Calculations on Ag2MgSiSe3S [Cm] with DFT (r2SCAN) yield an rms displacement u_rms of Ag along [100] at T = 298 K of 0.210 Å, a square root of the b-axis mean-square displacement of Ag at 298 K of 0.207 Å, an rms displacement of Ag along c at 298 K of 0.178 Å, an rms displacement u_rms of Mg along [100] at T = 298 K of 0.130 Å, a square root of the b-axis mean-square displacement of Mg at 298 K of 0.132 Å and an rms displacement of Mg along c at 298 K of 0.147 Å.